Crystal & System & Functional & Remark & Result \\
\hline
Sn_Ti substitutional defect in amorphous Ti$_{42}$C$_{17}$N$_{41}$ & mean of the per-site values & r2SCAN & not checked against measurements; a learned potential made the glass & substitution energy (against bulk Sn and bulk Ti) 5.53 eV \\
Mo substituting for one Ir atom at a depth of 2.2 Å in Ir(111) & - & rev-vdW-DF2 & this method missed its lab check on pure metals & substitution energy (Mo taken from solid Mo, Ir returned to solid Ir) -1.72 eV; segregation energy (from the like site 4.4 Å deep, negative if this site is favored) -0.44 eV \\
Si substituting for one Al atom at a depth of 2.1 Å in Al/Co-terminated CoAl(110) & - & r2SCAN+rVV10 on rescaled rev-vdW-DF2 geometries & the same calculation in rev-vdW-DF2 missed its lab check on pure metals; the slab may have a lower magnetic state & substitution energy (Si taken from solid Si, Al returned to solid Al) -0.31 eV; segregation energy (from the like site 4.1 Å deep, negative if this site is favored) -0.26 eV \\
Ru in place of one Sc atom 0.2 Å below the Al/Sc-terminated Al3Sc(111) surface & - & RPBE on rescaled rev-vdW-DF2 geometries & the same calculation in rev-vdW-DF2 missed its lab check on pure metals & substitution energy (Ru taken from solid Ru, Sc returned to solid Sc) 0.42 eV; segregation energy (from the like site 4.9 Å deep, negative if this site is favored) -0.97 eV \\
Nb on W's site in amorphous WN & mean over sites & PBEsol on r2SCAN geometries & not checked against measurements; a learned potential made the glass & substitution energy (against bulk Nb and bulk W) -1.50 eV \\
Pt substituting for one Ti atom at a depth of 4.7 Å in Si-terminated C54 TiSi$_2$(111) & a < b < c setting & RPBE on rescaled rev-vdW-DF2 geometries & the same calculation in rev-vdW-DF2 missed its lab check on pure metals; the clean surface is partly reconstructed & substitution energy (Pt taken from solid Pt, Ti returned to solid Ti) 1.34 eV \\
O_Ir in IrAl(110) (Al/Ir-terminated, site depth 0.3 Å) & O displaced from the lattice site after relaxation & rev-vdW-DF2 & this method missed its lab check on pure metals; metastable, as the impurity lies lower away from the site & substitution energy (O taken from gaseous H2O minus H2, Ir returned to solid Ir) 1.22 eV; segregation energy (from the like site 4.4 Å deep, negative if this site is favored) -1.00 eV \\
single S_Si defect 1.4 Å beneath the Si-terminated NiSi$_2$(111) surface & - & r2SCAN+rVV10 on rescaled rev-vdW-DF2 geometries & the same calculation in rev-vdW-DF2 missed its lab check on pure metals; metastable, as the impurity lies lower away from the site & substitution energy (S taken from gaseous H2S minus H2, Si returned to solid Si) 1.74 eV; segregation energy (from the like site 4.6 Å deep, negative if this site is favored) 0.17 eV \\
As in place of one Si atom 4.9 Å below the Ni/Si-terminated NiSi(111) surface & axes b < a < c & r2SCAN+rVV10 on rescaled rev-vdW-DF2 geometries & the same calculation in rev-vdW-DF2 missed its lab check on pure metals & substitution energy (As taken from gaseous AsH3 minus 3/2 H2, Si returned to solid Si) 0.04 eV \\
Mg in place of one Co atom in the top plane of the ferromagnetic Co(0001) surface & Mg displaced from the lattice site after relaxation & rev-vdW-DF2 & this method missed its lab check on pure metals & substitution energy (Mg taken from solid Mg, Co returned to ferromagnetic solid Co) -0.56 eV; segregation energy (from the like site 4.0 Å deep, negative if this site is favored) -1.29 eV \\
Ge substituting for one Pd atom at a depth of 4.5 Å in Pd(111) & - & r2SCAN+rVV10 on rescaled rev-vdW-DF2 geometries & the same calculation in rev-vdW-DF2 missed its lab check on pure metals & substitution energy (Ge taken from solid Ge, Pd returned to solid Pd) -1.76 eV \\
Co/Si-terminated CoSi$_2$(110) with one Si atom in the outermost plane replaced by Mo & Mo displaced from the lattice site after relaxation & RPBE on rescaled rev-vdW-DF2 geometries & the same calculation in rev-vdW-DF2 missed its lab check on pure metals & substitution energy (Mo taken from solid Mo, Si returned to solid Si) 1.11 eV; segregation energy (from the like site 3.8 Å deep, negative if this site is favored) 0.41 eV \\
H_Si in CoSi(100) (Co/Si-terminated, site depth 4.4 Å) & H sits at the side of the vacancy, whose formation is included & r2SCAN+rVV10 on rescaled rev-vdW-DF2 geometries & the same calculation in rev-vdW-DF2 missed its lab check on pure metals; the slab may have a lower magnetic state; the clean slab may be magnetic & substitution energy (H taken from gaseous ½ H2, Si returned to solid Si) 2.15 eV \\
B_Rh in RhAl(110) (Al/Rh-terminated, site depth 2.3 Å) & B displaced from the lattice site after relaxation & rev-vdW-DF2 & this method missed its lab check on pure metals & substitution energy (B taken from gaseous BH3 minus 3/2 H2, Rh returned to solid Rh) 2.26 eV; segregation energy (from the like site 4.3 Å deep, negative if this site is favored) -1.14 eV \\
Cu_W substitutional defect in amorphous W$_{36}$Si$_{14}$N$_{50}$ & mean of the per-site values & PBEsol on r2SCAN geometries & not checked against measurements; a learned potential made the glass; the glass settled further at some sites & substitution energy (against bulk Cu and bulk W) 0.45 eV \\
Pd substituting for one Mo atom at a depth of 2.1 Å in Mo(110) & - & r2SCAN+rVV10 on rescaled rev-vdW-DF2 geometries & the same calculation in rev-vdW-DF2 missed its lab check on pure metals & substitution energy (Pd taken from solid Pd, Mo returned to solid Mo) 0.95 eV; segregation energy (from the like site 4.4 Å deep, negative if this site is favored) 0.01 eV \\